Task: estimate the HSE06 on r²SCAN+rVV10 geometries result for tetragonal (P42/nmc) Hf0.5Zr0.5O2 (clamped to the polar phase's (101) plane at +3% biaxial strain, in its own lowest orientation, one quasi-random Hf16Zr16O64 cell) (remark: not checked against measurements; the tetragonal cell is distorted, and is tetragonal only on average).
Answer: computed band gap Eg 5.9 eV

Q: What does PBE0-D3(BJ)//ωB97X-D3(BJ) give for the gas-phase ion-pair formation e⁻ + SiMe3(NMe2) → SiMe3⁻ + NMe2⁺ (rearranged) + e⁻ (remark: not checked against measurements)?
A: The thermodynamic threshold (T = 0 K) is 9.01 eV.

Q: What does HISS give for interstitial oxygen in amorphous indium gallium zinc oxide (In:Ga:Zn = 1:2:1) (site hosting a peroxo group at defect charge 0, one O neighboring Zn at 2.03 Å and In at 2.17 Å, its partner three In at 2.18, 2.25 and 2.52 Å, Fermi level at the bottom of the conduction band, with respect to 1/2 O2) (remark: a learned potential made the glass; not checked against measurements, and a related check on crystals missed; one site in one model; a lower form exists)?
A: The energy required to form the defect in charge state -2 is -3.14 eV.

Task: estimate the rev-vdW-DF2 result for an adlayer of acac on Pt(111) (1.29 nm² cell, acac: acetylacetonate) (remark: at best metastable in rev-vdW-DF2).
Answer: work function at a coverage of 6.2 per nm² 5.42 eV and Δq_Bader per adsorbate (mean, negative for electron gain) at 6.2 nm⁻² -0.27 e

Q: What does r²SCAN on HSE06 geometries give for F on O's site next to a vacancy of O in HfO2 (Pca21) (charge 0, spin 1/2, on the O site with 3 Hf at a mean 2.10 Å and the O site with 4 Hf at a mean 2.18 Å, about C1 symmetry, nucleus: Hf with 6 O at 2.06 to 2.22 Å, 3.25 Å from the atom with the most spin) (remark: the electron may be partly the host's own)?
A: The integrated spin magnetization in the atom's Voronoi volume is 0.109 electrons.

Task: estimate the r²SCAN+rVV10 on rev-vdW-DF2 geometries result for an ordered monolayer of the carboxylic acid C13H26O2 (R-COOH → RCOO* + H*, R = dodecyl, H* on a surface anion) on unmodified AlN (10-10) surface (3.24 molecules per square nanometre, with 1 in the computational cell) (remark: not checked against measurements).
Answer: SAM formation energy per molecule vs the unfunctionalized surface and gas-phase precursor (negative if exothermic) -5.71 eV

Task: estimate the r²SCAN+rVV10//rev-vdW-DF2 result for the reaction Rh(C2H4)2(acac)* → Rh(C2H4)(acac)* + C2H4* on Rh(111) precovered with 5.1 C2H5 per nm² (1.57 nm² cell, acac: acetylacetonate) (remark: the same calculation in rev-vdW-DF2 missed its lab check on clean surfaces' barriers; the barrier may be too high, as the path starts above the reactants' lowest state; no saddle, and the path may rise further; the slab's lower magnetic state isn't used).
Answer: maximum energy along the proposed reaction path, relative to the adsorbed reactant 1.21 eV and Ea,app along the proposed path (gas-phase reactant as reference) 0.42 eV

Q: What does r²SCAN with a full core hole give for an O atom (neighbours Zn at 1.91 Å (which has 4 O), Zn at 2.00 Å (4 O), Zn at 2.01 Å (4 O), Zn at 2.05 Å (4 O)) in amorphous In-Zn-O with In:Zn = 1:5 (sample 2, generated by quenching, no defect introduced, smeared by 1 eV, energy axis anchored to the peak position measured for ZnO) (remark: not checked against measurements; a learned potential made the glass)?
A: The O K-edge absorption intensity at the top of peak 1 of 3 (as a cross section) is 1.08 Mb, the X-ray absorption cross-section σ at the 2nd of 3 O K-edge peaks is 0.92 Mb and the O K-edge absorption cross section at the 3rd of 3 peaks is 0.52 Mb.

Task: estimate the RPBE on r²SCAN geometries result for Si migration by the vacancy mechanism in ScAl (Pm-3m) (starting from Si on Sc's site and a vacancy of Sc, whose lowest pair has Si moved to Al's site) (remark: the same calculation in r2SCAN missed its lab check; the whole cell distorts, so it may depend on the cell's size; may not be converged with the cell's size).
Answer: diffusion activation energy at constant vacancy concentration 0.81 eV

Task: estimate the RPBE//rev-vdW-DF2 result for the reaction Ru(EtCp)(dmpd)* + O* → Ru(CH3C(CH)CHC(CH2)CH3)(EtCp)* + OH* on Ru(10-15) precovered with 5.9 O per nm² (1.69 nm² cell, dmpd: 2,4-dimethylpentadienyl) (remark: the layer rearranges into a higher form than its reference, and a lower one may exist; the barrier may be far too high, as the path may not begin at the reactant's lowest pose; the search may have missed a lower arrangement of the layer).
Answer: ETS − EIS, with the reactants adsorbed separately as the initial state 2.75 eV

Q: What does PBEsol ΔSCF on r²SCAN+rVV10 geometries give for a Si atom (bonded to N and 3 C) of intact adsorbed SiMe3(NMe2) on fluorinated wurtzite-phase ZnO(10-10) carrying 11.9 F/nm² (adsorption density 0.75 nm⁻²) (remark: not checked against measurements; the surface is metastable, as it has a lower form; a bond of the surface opens)?
A: The Si 2p3/2 XPS chemical shift vs. Si bonded to N and 3 C in gas-phase DMATMS is 1.31 eV.

Task: estimate the transition-state theory on ωB97M-V//r²SCAN+rVV10 result for the reaction O-Co(iPr-amd)* + H2O → O-Co(OH)* + HiPr-amd (co-reactant's ligand exchange; following O-H* + Co(iPr-amd)2 → O-Co(iPr-amd)* + HiPr-amd; the grafted Co is bonded to one O and one OH of the surface; iPr-amd = N,N'-diisopropylacetamidinato) on α-cristobalite SiO2(101) surface with a single-silanol density of 4.9 nm⁻² (surface cell area 1.63 nm²) (remark: r2SCAN+rVV10 missed its lab check on barriers; a lower path may exist; the products lie above the transition state; the reference surface isn't in its lowest form; the reference surface relaxed to a lower form).
Answer: log k (base 10, s⁻¹) referenced to the adsorbed state, T = 100 °C 10.1, log k (base 10, s⁻¹) referenced to the adsorbed state, T = 200 °C 10.7, log k (base 10, s⁻¹) referenced to the adsorbed state, T = 300 °C 11.0 and log k (base 10, s⁻¹) referenced to the adsorbed state, T = 400 °C 11.3

Q: What does ωB97X-D3(BJ) give for the gas-phase ligand exchange Cu(iPr-amd) + SiH(CH3)3 → CuH + Si(CH3)3(N(C(CH3)(NCH(CH3)2))(CH(CH3)2)) (iPr-amd: N,N'-diisopropylacetamidinate)?
A: The interatomic distance R(Cu-H) of the newly created bond in the first product is 1.49 Å, the Mayer bond index for the Cu-H bond formed in the first product is 1.02, the partial atomic charge (Hirshfeld) on Cu in product 1 is 0.20 e, the length of the new silicon–nitrogen bond in the second reaction product is 1.78 Å, the Si–N Mayer bond order in the second product (new bond) is 1.04 and the Si Hirshfeld charge (product 2) is 0.41 e.

Task: estimate the r²SCAN+rVV10 result for Zn/Ag(100) (single adatom) (remark: this method missed its lab check on metal adatoms).
Answer: Eb of the adatom relative to the free atom (negative = bound) -1.362 eV

Task: estimate the ωB97X-D3(BJ) result for the gas-phase insertion Ni(tmeda)Cl2 + SiF2 → Ni(SiClF2)(tmeda)Cl (tmeda: tetramethylethylenediamine) (remark: spin-contaminated).
Answer: activation entropy at 298 K and 1 bar relative to the separated reactants on the singlet surface -189.4 J/(mol K) and ZPVE term in the enthalpy barrier for the singlet channel with respect to infinitely separated reactants 4.5 kJ/mol

Q: What does LAK on r²SCAN geometries give for an In atom (bonded to 5 O; 3.81 Å from the defect) at an O vacancy with one H 4.3 Å away (charge +1; as H on metal; the missing O was bonded to 3 Ga and 1 Zn; the metals nearest to the vacant site are Ga at 2.1 Å, Zn at 2.2 Å, Ga at 2.4 Å, Ga at 2.5 Å and Ga at 3.1 Å) in underdense amorphous InGaZnO4 of density 5.53 g/cm³ (remark: such values missed their lab check, which had only other elements; a learned potential made the glass; the structure isn't a minimum in HSE06)?
A: The ¹¹⁵In NQCC (C_Q) is 116 MHz.

Q: What does HSE06 on r²SCAN geometries give for Be-doped BAs (F-43m, 5.7×10²⁰ cm⁻³, 1.56% of B sites substituted) (regularly spaced neutral dopants, constrained to the pristine r2SCAN cell, no SO coupling) (remark: not checked against measurements)?
A: The Fermi level depth below the valence band maximum (undoped host, rigid-band approximation, same hole concentration) is 0.248 eV and the rigid-band density of states at the Fermi level of the undoped host at the same hole concentration is 3.6e+21 per eV per cm³.

Task: estimate the DFT (LDA) result for wurtzite-type AlN with zinc substituted on 16.7% and titanium on 16.7% of the cation sites ((0001) film, +3% biaxial strain, one Al32Zn8Ti8N48 SQS, lowest-barrier unconstrained switching path found, 48 f.u.) (remark: not checked against measurements).
Answer: transition-state energy for polarization switching, relative to the initial polar state 63.6 meV per formula unit

Q: What does DFT (r2SCAN) give for Rh on Ti's site in Ti5Si3 (P63/mcm) (the lowest of the inequivalent sites, rich limits set by the pure elements or spontaneous vacancies, ignoring other compounds) (remark: not checked against measurements)?
A: The heat of solution of bulk rhodium at the Ti-rich limit is 0.01 eV and the heat of solution of bulk rhodium at the Si-rich limit is -1.29 eV.

Q: What does r²SCAN+rVV10 give for a single Bi adatom on bare Si(100), with buckled dimers (p(2×2)) (unreacted with the surface) (remark: this method missed its lab check)?
A: The energy released on adsorbing a free atom from vacuum (positive if exothermic) is 2.73 eV.

Task: estimate the DFT (r2SCAN) result for B on the Si site at the tetragonal MoSi2(110)/TiN(001) coincidence interface (substitutional on Si (0.2 Å from the interface plane, one solute per 1.06 nm²), 6:12 commensurate cells, misorientation 1.7°, TiN strains 2.7% and -3.8%) (remark: not checked against measurements; an idealized interface, with no sites tried inside the TiN; the solute relaxes over 1 Å off that site).
Answer: segregation energy from substitutional solution in the MoSi2 bulk (negative when the solute is bound) -0.39 eV

Task: estimate the r²SCAN+rVV10 result for a Ru atom (in a molecule with no bond to the surface; bonded to 10 C) of intact adsorbed (benzene)(1,3-cyclohexadiene)ruthenium on a-Al2O3 functionalized with OH at 7.2 groups/nm² (adsorption density 0.90 nm⁻²) (remark: one small patch, and a learned potential made the glass; the surface is metastable, as it has a lower form).
Answer: d_min(Ru–C) 2.12 Å, longest Ru-C bond distance 2.25 Å and height above the topmost non-hydrogen atom of the adsorbate-free surface 1.5 Å

Q: What does LAK on r²SCAN geometries give for an O atom (bonded to 3 In; 3.41 Å from the defect) at an O vacancy holding one H (charge +1; as H on metal; the missing O was bonded to 1 In and 2 Ga; nearest metals Ga at 1.9 Å, Ga at 1.9 Å, In at 2.4 Å, In at 3.4 Å and Ga at 3.5 Å) in amorphous In-Ga oxide (In:Ga = 1:1) (remark: such values missed their lab check; a learned potential made the glass)?
A: The ¹⁷O quadrupolar coupling constant C_Q is 5.04 MHz.

Q: What does hybrid DFT (HSE06) give for an interfacial N dangling bond backed by three Ga, with H added, in Si3N4/GaN(1-100) (0.8 angstroms inside the GaN from interface 1) (remark: one site in one model; the carrier is trapped on other atoms nearby; a lower structure may be missing; not checked against measurements)?
A: The binding energy with respect to atomic H (positive = exothermic binding), q = 0 → 0 is 4.77 eV.